Simulation summary

Q: What does PBEsol give for orthorhombic MnSi6 (space group No. 63)?
A: The energy of formation is 0.1 eV/atom.